Calculated properties

B2 LaMg (space group #221) / r2SCAN / E_f -0.12 eV per atom [observed: formation enthalpy = -5.7 kcal/mol (298 K)]
scheelite-type SrMoO4 (space group #88) / r2SCAN / E_f -2.77 eV per atom [observed: formation enthalpy = -1549.3 kJ/mol (tetragonal, 298 K)]
CuAsO4 (space group C2/c) / r²SCAN+rVV10 / E_f -0.99 eV per atom
CsTaO3 (space group R-3) / rev-vdW-DF2 / E_f -2.74 eV per atom
hexagonal YNi4Cu (space group #191) / r2SCAN / E_f -0.28 eV per atom
triclinic Rb4TiO4 (space group #2) / r2SCAN / E_f -2.21 eV per atom
CaAl2Si2-type BaCd2As2 / r²SCAN+rVV10 / E_f -0.80 eV per atom
EuIrP (space group P213) / r2SCAN / E_f -1.22 eV per atom
tetragonal Lu2HfO4I2 (space group #139) / r²SCAN+D4 / E_f -3.18 eV per atom
tetragonal BaRh2Si2 (space group #139) / r2SCAN / E_f -0.94 eV per atom
orthorhombic LiMgFe4P4 (space group #65) / PBE / E_f -0.62 eV per atom
cubic UCo (space group #221) / r2SCAN / E_f 0.15 eV per atom
hexagonal Sr2Ir2I (space group #187) / PBEsol / E_f -0.74 eV per atom
LiBiTeO6 (space group P312) / r²SCAN+rVV10 / E_f -1.21 eV per atom
Cd2Ta2O7 (space group Fd-3m) / r²SCAN+rVV10 / E_f -2.54 eV per atom
rhombohedral Ba3AgSbO6 (space group #167) / r2SCAN / E_f -2.28 eV per atom